Formula; Space group; Method; Total magnetic moment per atom [Bohr magnetons per atom]
brownmillerite Ca2Fe2O5; -; r²SCAN+U; 0.0
silver magnesium chromium selenide (AgMgCr4Se8); F-43m; DFT (r2SCAN); 0.8
manganese iron niobium oxide (Mn2FeNbO6); R3; r²SCAN+U; 0.0
Mg2Al3CrS8; R-3m; DFT (r2SCAN); 0.0
F5OV2; P1; r²SCAN+U; 0.4
ordered Sr3.5Ca0.5IrO6; R32; DFT (r2SCAN); 0.1
CoHC5O4; C2/m; DFT (r2SCAN); 0.3
silver ruthenium fluoride (Ag2RuF6); C2/m; DFT (r2SCAN); 0.0
F3FeNa2O4S; P21/m; r²SCAN+U; 0.0
copper fluoride (Cu2F5); C2/c; DFT (r2SCAN); 0.0
calcium titanium oxide (CaTi2O4); Cmcm; r²SCAN+U; 0.0
zinc manganese chromium sulfide (ZnMnCr4S8); F-43m; DFT (r2SCAN); 0.5
RbGd3F10; P63mc; DFT (r2SCAN); 0.0
Cu2F2H3KO8P2; C2/m; DFT (r2SCAN); 0.0
barium cobalt vanadium oxide (BaCo2V2O8); I41/acd; r²SCAN+U; 0.0
Fe2Ga2S5; P-3m1; r²SCAN+rVV10; 0.0
copper iron chromium selenide (CuFeCr4Se8); F-43m; DFT (r2SCAN); 0.5
Bi2Cu(SeO3)4; P21/c; DFT (r2SCAN); 0.0
FeOTe; Pmma; r²SCAN+rVV10; 0.0
tin vanadium oxide (SnVO4); I41md; r²SCAN+U; 0.0
manganese aluminum chromium sulfide (Mn2AlCr3S8); R-3m; DFT (r2SCAN); 0.0
lanthanum molybdenum oxide (La3Mo2O10); P1; r²SCAN+U; 0.1
NH4Ni(HCO2)Cl2; C2/c; r²SCAN+U+rVV10; 0.2
Cu2NiO4; I41/a; r²SCAN+U; 0.0
gadolinium zirconium oxide (Gd4Zr3O12); P1; DFT (r2SCAN); 0.0
BiCr3(BO3)4; R32; r²SCAN+U; 0.5
calcium iridium fluoride (CaIrF6); R-3; DFT (r2SCAN); 0.1
TiTaO4; I41md; r²SCAN+U; 0.0
strontium manganese zirconium sulfide (Sr2MnZrS5); Cmc21; DFT (r2SCAN); 0.0
Ruddlesden–Popper O10Ru3Sr4; Cmce; DFT (r2SCAN); 0.4
calcium iridium oxide (Ca4Ir6O19); I23; DFT (r2SCAN); 0.0
MgMnO12P4; C2/c; r²SCAN+U; 0.0